{"compound": "SF4 adsorbed on bare Ru(0001)", "system": "coverage 0.99 per nm², intact", "method": "r2SCAN+rVV10", "remark": "this method missed its lab check; at best metastable, as a reacted form is lower in r2SCAN+rVV10", "E_ad (negative values indicate attraction to the surface) [eV]": -1.68}
{"compound": "SiMe3Cl adsorbed on amorphous HfO2 with 6.7 OH per nm²", "system": "molecularly adsorbed at 0.84 per nm²", "method": "RPA@PBEsol//r2SCAN+rVV10", "remark": "not checked against measurements; one small patch, and a learned potential made the glass", "E_ad (negative values indicate attraction to the surface) [eV]": -0.64}
{"compound": "BuSH adsorbed on bare W(110)", "system": "molecularly adsorbed at 0.88 per nm²", "method": "rev-vdW-DF2", "remark": "the same calculation in r2SCAN+rVV10 missed its lab check; at best metastable, as a reacted form is lower in r2SCAN+rVV10", "E_ad (negative values indicate attraction to the surface) [eV]": -1.88}
{"compound": "B₂H₆ on the (101) surface of α-cristobalite SiO₂ carrying 4.9 Si–CH₃ groups per nm²", "system": "molecularly adsorbed at 0.61 per nm²", "method": "r2SCAN+rVV10", "remark": "not checked against measurements", "E_ad (negative values indicate attraction to the surface) [eV]": -0.20}
{"compound": "HfBr4 adsorbed on β-Si3N4(0001) with 6.0 F and 6.0 NH per nm²", "system": "coverage 0.67 per nm², intact", "method": "HSE06-D3//r2SCAN+rVV10", "remark": "not checked against measurements", "E_ad (negative values indicate attraction to the surface) [eV]": -0.81}
{"compound": "Al(iBu)3 adsorbed on hydroxylated α-Al2O3(0001), with 15.3 bridging OH per nm²", "system": "molecularly adsorbed at 0.73 per nm²", "method": "ωB97M-V//r2SCAN+rVV10", "remark": "not checked against measurements", "E_ad (negative values indicate attraction to the surface) [eV]": -1.93}
{"compound": "MoOCl₃(ads) on Si-terminated MoSi₂(112), tetragonal phase", "method": "rev-vdW-DF2", "remark": "this method missed its lab check; some starts fell apart, so it may be short-lived", "adsorption energy, with more negative values meaning stronger binding [eV]": -3.14, "reaction energy to form it from solid molybdenum and gaseous HCl, H₂O and H₂ [eV]": -3.56}
{"compound": "ethanethiol/Mo(110) adsorption system with a bare substrate surface", "system": "molecularly adsorbed at 0.89 per nm²", "method": "r2SCAN+rVV10", "remark": "this method missed its lab check; at best metastable, as a reacted form is lower in r2SCAN+rVV10", "E_ad (negative values indicate attraction to the surface) [eV]": -1.92}